Within PBEsol, boron interstitial solute in the (114)[1-10] symmetric tilt grain boundary of MoSi2 with the C11b structure (one segregated atom for every 0.81 nm² of boundary) (remark: not checked against measurements) is found to have a segregation energy from an interstitial site in bulk MoSi2 (negative if bound) (most stable site) of -1.80 eV.
Within r2SCAN, tetragonal MoSi2(110)/TiN(111) CSL heterointerface (N-terminated TiN) with interstitial C (A = 0.71 nm² per solute, coincidence lattice of 4:9 surface meshes, azimuthal rotation 0.1°, TiN strained by 0.9% and 0.6%) (remark: not checked against measurements; an idealized interface, with no sites tried inside the TiN) is found to have a segregation energy from an interstitial site in bulk MoSi2 (negative if bound) (most stable site) of -3.73 eV.